Calculations on a neutral Ca interstitial in Ca2Zn7Al (P-4m2) (30-atom cell) with DFT-r2SCAN yield a density of electronic states g(E) within roughly 0.4 eV on either side of the Fermi level of 0.391 states/eV per atom. With WC, we obtain for α′-Ag3In a density of electronic states g(E) within roughly 0.4 eV on either side of the Fermi level of 0.292 states/eV per atom. With DFT-r2SCAN, we obtain for Fe2S3 (R-3c) a density of electronic states g(E) within roughly 0.4 eV on either side of the Fermi level of 0.698 states/eV per atom. Calculations on a neutral missing Fe atom (next to 8 Ni and 4 Pt) in Fe2CoPt2Ni3 intermetallic (#99) (simulation box of 32 atoms) with DFT-PBEsol yield a density of electronic states g(E) within roughly 0.4 eV on either side of the Fermi level of 0.939 states/eV per atom, a spin polarization near the Fermi level of -45.03 %, a net spin magnetisation per cell of 37.17 μB and a highest spin moment of any atom of 2.936 μB.